Calculated properties

Within r2SCAN+rVV10//rev-vdW-DF2, c-CCH(O)CH$_2$CH$_2$CHCHCH$_2$CH$_2$/Rh(100) (remark: the same calculation in rev-vdW-DF2 missed its lab check) is found to have a formation energy (gas-phase references: H$_2$O, CH$_4$, H$_2$) of 6.77 eV.

Within optB88-vdW//rev-vdW-DF2, CO-precovered Ir(211) (9.1 CO per nm²) with adsorbed HCOO (periodic surface cell of 1.09 square nanometres) (remark: the same calculation in rev-vdW-DF2 missed its lab check on clean surfaces) is found to have a formation energy (gas-phase references: H$_2$O, CH$_4$, H$_2$) of 1.13 eV and a shift in adsorption energy vs. the clean surface (positive if weaker) of 0.81 eV.

interstitial C near the interface of SiO2 on the polar faces of 4H-SiC (model 3) (4.9 Å into the amorphous SiO2 from interface 1, the Si face, (0001), of 4H-SiC against SiO2, bonded to 1 O + 1 Si at charge +2, bonded to 1 O + 2 Si at charge -1, Fermi level at the VBM of 4H-SiC, against graphite) was studied in DFT-r2SCAN (remark: one site in one model; not checked against measurements), where its formation energy (q = +1) equals 4.91 eV.

Within DFT-HSE06, a Ge vacancy near the interface of Al2O3 on Ge(001) (7.6 Å into the Ge from interface 1, the upper (001) face of Ge against Al2O3, at a site bonded to 4 Ge, Fermi level at the VBM of Ge, against Ge) (remark: one site in one model; not converged with the cell's size; not checked against measurements) is found to have a formation energy (q = 0) of 2.82 eV, a formation energy (q = -1) of 2.81 eV and a formation energy (q = -2) of 2.92 eV.